DFT results

| formula | symmetry | system | method | remark | result |
|---|---|---|---|---|---|
| Suzuki-type Li6MgCl8 | Fm-3m | neutral Cl vacancy (6-fold site), 30-atom cell, from the pure elements | DFT-PBE | doubtful: it includes the strain energy of another functional's geometry | E$_{form}$ 4.50 eV |
| GeCr$_2$SiSe$_6$ | - | atomically thin sheet | DFT-PBEsol | - | maximum local spin moment 2.813 Bohr magnetons |
| β-NaS | P6$_3$/mmc, no. 194 | (11$\bar{2}$0) surface, film thickness 4.5 Å | DFT-HSE06 | - | calculated E$_{gap}$ 2.90 eV |
| RhCo | P6$_3$/mmc, no. 194 | - | DFT-PBEsol | - | magnetic moment per atom 1.14 Bohr magnetons per atom |